Within MACE-MPA-0 (machine-learned potential), monoclinic Zr₆B₃N₂ [No. 12] is found to have a shear modulus (Hill average) of 96.48 GPa, a Young's modulus (Hill average) of 240.6 GPa, a Poisson's ratio (Hill average) of 0.247, a longitudinal speed of sound in a polycrystal of 6.806 km/s, a transverse speed of sound in a polycrystal of 3.946 km/s and an elastic Debye temperature of 531.0 K.